{"formula": "low-density a-InGaZnO4 (ρ = 5.53 g/cm³)", "case": "Ga atom (bonded to 4 O; 2.44 Å from the defect) at interstitial H (charge -1; as a hydroxyl; nearest metals Zn at 2.4 Å, Ga at 2.4 Å, Ga at 2.5 Å, Ga at 2.6 Å and In at 2.7 Å)", "xc": "HSE06 on r2SCAN geometries", "remark": "such values missed their lab check; a learned potential made the glass; metals trap two of the electrons, and in HSE06 such forms are almost never as stable as charge +1; includes a lasting rearrangement of the glass", "quadrupole coupling C_Q of ⁷¹Ga [MHz]": 14.5}